compound; space group; method; result
ScAgCaTe3; Cmcm, No. 63; r2SCAN+rVV10; average electron effective mass 0.77 m_e
Pt9RhCr2; P4/mmm, No. 123; r2SCAN; "relative change in magnetic moment per unit volumetric strain, (dM/M)/(dV/V) 1.05; bulk modulus B 243 GPa"